Calculated properties

compound	system	functional	Hirshfeld spin population on the trimethylsiloxo ligand
gaseous ScCl2(OSiMe3)⁺	doublet, cation of: dichloro(trimethylsiloxo)scandium	ωB97X-D3(BJ)	0.99